Computed values

HSE06 hybrid DFT predicts that a sheet of PtSe2 (-1.2% uniaxial strain in its plane, at right angles to a shortest lattice vector) (remark: doubtful: the k-points may have missed a band edge, or a crossing of bands) has a calculated band gap E_g of 1.92 eV.
vdW-DF-cx gives Sc₂AlBi₃ in P6̄m2, #187 (keeping the Sc₂AlSb₃ lattice) a calculated band gap E_g of 0.00 eV.
PET-OMat-S (machine-learned potential) gives CuFeRh₂F₁₂ in P1̄, #2 (remark: without LO-TO splitting) a highest optical phonon frequency at Γ of 578 cm⁻¹.
WC predicts that alpha-Fe₂O₃ in R3̄c, #167 (remark: doubtful: the run may have ended in a false, metastable or unconverged electronic or spin state) has a largest on-site spin moment of 3.487 μB. In the lab, it shows an ordered moment of 5 μB (α, corundum, for Fe).